DFT results

| formula | theory | remark | result |
|---|---|---|---|
| Ag(001)–matlockite-structured BiOCl(001) interface | r2SCAN+rVV10 | - | interfacial distance 2.74 Å |
| P-62m Pt2Ge(10-10) on Pnnm PtO2(100) | r2SCAN+rVV10 | - | minimum interfacial distance 1.80 Å; interface dipole -1.80 eV |
| Cu<sub>2</sub>CdGeSe<sub>4</sub>(001) on Rb<sub>2</sub>Te(110) | r2SCAN+rVV10 with HSE06 band edges | - | valence band step from Rb<sub>2</sub>Te to Cu<sub>2</sub>CdGeSe<sub>4</sub> 0.283 eV; conduction band step from Rb<sub>2</sub>Te to Cu<sub>2</sub>CdGeSe<sub>4</sub> -1.41 eV |
| δ-NbN(100) on TeO<sub>2</sub>(101) | r2SCAN+rVV10 | this method failed a lab check: work of separation | work of separation W<sub>sep</sub> 1.47 J/m2 |